Computed values

Formula, Space group, Theory, K_0 [GPa]
WMoGe2Si2, Amm2, PET-OMAD-S (machine-learned potential), 194
NiPt3As8, R-3, PET-OMat-S (machine-learned potential), 131